* gaseous Zr(O)H2, name: dihydridooxozirconium: ωB97X-D3(BJ) q_Hirshfeld(Zr) 0.85 e, q_Hirshfeld(O) -0.45 e, Hirshfeld charge q(H) per atom -0.20 e
* gaseous ZrF2(OH)2⁻, doublet, anion of: difluorodihydroxozirconium: ωB97X-D3(BJ) (remark: the ion is at best metastable) q_Hirshfeld(Zr) 0.41 e, Hirshfeld charge q(F) per atom -0.37 e, charge on each hydroxyl ligand (Hirshfeld) -0.33 e, net Hirshfeld spin population at the Zr site 0.89, Hirshfeld spin population per F atom 0.03, sum of the O and H Hirshfeld spin populations in each hydroxo ligand 0.03
* gaseous Zr(vinyl)4, name: tetravinylzirconium: ωB97X-D3(BJ) q_Hirshfeld(Zr) 0.58 e, Hirshfeld charge on each vinyl ligand -0.14 e
* gaseous ZrCl4(AsH3), name: (arsine)tetrachlorozirconium: ωB97X-D3(BJ) q_Hirshfeld(Zr) 0.52 e, lowest Hirshfeld (stockholder) charge at any one chlorine centre -0.19 e, most positive Cl net atomic charge by Hirshfeld partitioning -0.18 e, Hirshfeld charge on the arsine ligand 0.22 e
* gaseous ZrS⁻, doublet, anion of: zirconium monosulfide: ωB97X-D3(BJ) q_Hirshfeld(Zr) -0.38 e, q_Hirshfeld(S) -0.62 e, net Hirshfeld spin population at the Zr site 1.02, net Hirshfeld spin population at the S site -0.02
* gaseous Zr(OH)3, name: trihydroxozirconium: ωB97X-D3(BJ) q_Hirshfeld(Zr) 0.68 e, charge on each hydroxyl ligand (Hirshfeld) -0.23 e, net Hirshfeld spin population at the Zr site 0.96, sum of the O and H Hirshfeld spin populations in each hydroxo ligand 0.01
* gaseous ZrCl(NH2)⁻, doublet, anion of: amidochlorozirconium: ωB97X-D3(BJ) q_Hirshfeld(Zr) -0.28 e, q_Hirshfeld(Cl) -0.40 e, stockholder (Hirshfeld) charge on the amido ligand -0.32 e, net Hirshfeld spin population at the Zr site 0.99, net Hirshfeld spin population at the Cl site 0.01, Hirshfeld spin density on the amido ligand 0.00
* gaseous ZrCp2Cl2, name: dichlorobis(cyclopentadienyl)zirconium: ωB97X-D3(BJ) q_Hirshfeld(Zr) 0.47 e, Hirshfeld partial charge on each cyclopentadienyl group 0.03 e, Hirshfeld charge q(Cl) per atom -0.27 e
* gaseous ZrCl3(NH2)⁺, doublet, cation of: amidotrichlorozirconium: ωB97X-D3(BJ) q_Hirshfeld(Zr) 0.80 e, Hirshfeld charge q(Cl) per atom -0.06 e, stockholder (Hirshfeld) charge on the amido ligand 0.40 e, net Hirshfeld spin population at the Zr site 0.03, Hirshfeld spin population per Cl atom 0.03, Hirshfeld spin density on the amido ligand 0.93
* gaseous ZrCpH, name: (cyclopentadienyl)hydridozirconium: ωB97X-D3(BJ) q_Hirshfeld(Zr) 0.39 e, charge on the Cp moiety from Hirshfeld population analysis -0.15 e, Hirshfeld charge on the terminal H atom bonded to the central Zr -0.25 e, net Hirshfeld spin population at the Zr site 1.73, sum of Hirshfeld atomic spin populations over the Cp ligand 0.27, net Hirshfeld spin population at the lone H ligand of the central Zr 0.01
* gaseous Zr(CF3)Cl3, name: trichloro(trifluoromethyl)zirconium: ωB97X-D3(BJ) q_Hirshfeld(Zr) 0.66 e, Hirshfeld partial charge of the trifluoromethyl (CF₃) ligand -0.22 e, Hirshfeld charge q(Cl) per atom -0.14 e
* gaseous ZrOI⁺, singlet, cation of: iodooxozirconium: ωB97X-D3(BJ) q_Hirshfeld(Zr) 1.26 e, q_Hirshfeld(O) -0.33 e, q_Hirshfeld(I) 0.07 e
* gaseous ZrHF2⁺, singlet, cation of: difluorohydridozirconium: ωB97X-D3(BJ) q_Hirshfeld(Zr) 1.42 e, q_Hirshfeld(H) -0.09 e, Hirshfeld charge q(F) per atom -0.17 e
* gaseous Zr(OtBu)⁺, triplet, cation of: (tert-butoxo)zirconium: ωB97X-D3(BJ) q_Hirshfeld(Zr) 0.93 e, OtBu Hirshfeld charge 0.07 e, net Hirshfeld spin population at the Zr site 1.98, OtBu Hirshfeld spin population 0.02
* gaseous Zr(NEtMe)2⁺, doublet, rearranged, cation of: bis(ethylmethylamido)zirconium: ωB97X-D3(BJ) q_Hirshfeld(Zr) 0.65 e, net Hirshfeld spin population at the Zr site 0.93
* gaseous ZrCl2(OtBu)⁺, singlet, cation of: (tert-butoxo)dichlorozirconium: ωB97X-D3(BJ) q_Hirshfeld(Zr) 1.06 e, Hirshfeld charge q(Cl) per atom -0.08 e, OtBu Hirshfeld charge 0.10 e
* gaseous Zr(vinyl)Cl3, name: trichloro(vinyl)zirconium: ωB97X-D3(BJ) q_Hirshfeld(Zr) 0.62 e, Hirshfeld charge on the vinyl group -0.07 e, lowest Hirshfeld (stockholder) charge at any one chlorine centre -0.19 e, most positive Cl net atomic charge by Hirshfeld partitioning -0.17 e
* gaseous Zr(OH)4, name: tetrahydroxozirconium: ωB97X-D3(BJ) q_Hirshfeld(Zr) 0.88 e, charge on each hydroxyl ligand (Hirshfeld) -0.22 e
* gaseous ZrCpMe2⁻, singlet, anion of: (cyclopentadienyl)dimethylzirconium: ωB97X-D3(BJ) (remark: a ground state's spin is unsure) q_Hirshfeld(Zr) 0.24 e, charge on the Cp moiety from Hirshfeld population analysis -0.48 e, Hirshfeld charge per methyl ligand -0.38 e
* gaseous ZrF4(PH3)⁺, doublet, in loosely held pieces, cation of: tetrafluoro(phosphine)zirconium: ωB97X-D3(BJ) q_Hirshfeld(Zr) 1.13 e, lowest Hirshfeld (stockholder) charge at any one fluorine centre -0.23 e, most positive F net atomic charge by Hirshfeld partitioning -0.22 e, net Hirshfeld spin population at the Zr site 0.01, lowest Hirshfeld atomic spin density among the F atoms 0.00, highest Hirshfeld atomic spin density on any F atom 0.08
* gaseous Zr(O)H2⁻, doublet, anion of: dihydridooxozirconium: ωB97X-D3(BJ) q_Hirshfeld(Zr) 0.09 e, q_Hirshfeld(O) -0.56 e, Hirshfeld charge q(H) per atom -0.27 e, net Hirshfeld spin population at the Zr site 0.98, net Hirshfeld spin population at the O site 0.00, Hirshfeld spin population per H atom 0.01
* gaseous Zr(OtBu)4, name: tetrakis(tert-butoxo)zirconium: ωB97X-D3(BJ) q_Hirshfeld(Zr) 0.80 e, Hirshfeld charge on each tert-butoxo ligand -0.20 e
* gaseous Zr(NH2), name: amidozirconium: ωB97X-D3(BJ) (remark: a ground state's spin is unsure) q_Hirshfeld(Zr) 0.14 e, stockholder (Hirshfeld) charge on the amido ligand -0.14 e, net Hirshfeld spin population at the Zr site 1.00, Hirshfeld spin density on the amido ligand 0.00
* gaseous Zr(SH)3, name: tris(sulfanyl)zirconium: ωB97X-D3(BJ) q_Hirshfeld(Zr) 0.46 e, stockholder (Hirshfeld) charge on each SH fragment -0.15 e, net Hirshfeld spin population at the Zr site 0.93, lowest Hirshfeld spin population on one sulfanyl ligand 0.01, highest Hirshfeld spin population on one sulfanyl ligand 0.04